[r²SCAN] Mn2 O6 Ra1 Th1 in Pmc21: mass per unit volume = 8.78 g/cm3, decomposition energy ΔE_d (compound minus competing phases) = 66 meV atom⁻¹, E_coh = 5.95 eV atom⁻¹, electronic DOS g(E_F) = 0.11 per eV per atom
[r²SCAN+rVV10] Cl1 Nb1 O2 in I4, treated as non-magnetic: mass per unit volume = 3.37 g/cm3, E_coh = 5.87 eV atom⁻¹
[PBE] Sr3H2Br4 in P21/m: mass per unit volume = 4.06 g/cm3, decomposition energy ΔE_d (compound minus competing phases) = 33 meV atom⁻¹, E_coh = 3.27 eV atom⁻¹
[r²SCAN+rVV10] RbTaTe3 in P63/mmc: mass per unit volume = 6.32 g/cm3, decomposition energy ΔE_d (compound minus competing phases) = 17 meV atom⁻¹, E_coh = 4.02 eV atom⁻¹, electronic DOS g(E_F) = 0.39 per eV per atom
[r²SCAN] Co2 Fe1 O4 in R-3m: mass per unit volume = 5.67 g/cm3, decomposition energy ΔE_d (compound minus competing phases) = 53 meV atom⁻¹, E_coh = 5.04 eV atom⁻¹, electronic DOS g(E_F) = 0.51 per eV per atom
[PBE] Li2SrAs2 in I4/mmm: mass per unit volume = 4.02 g/cm3, E_coh = 3.01 eV atom⁻¹, electronic DOS g(E_F) = 0.13 per eV per atom
[r²SCAN] Fe6 Ge6 Hf1 in P6/mmm: mass per unit volume = 8.78 g/cm3, decomposition energy ΔE_d (compound minus competing phases) = -11 meV atom⁻¹, E_coh = 4.61 eV atom⁻¹, electronic DOS g(E_F) = 0.22 per eV per atom
[r²SCAN] B1 C2 N2 Rh1 in P-4m2: mass per unit volume = 5.28 g/cm3, decomposition energy ΔE_d (compound minus competing phases) = 472 meV atom⁻¹, E_coh = 6.06 eV atom⁻¹, electronic DOS g(E_F) = 0.01 per eV per atom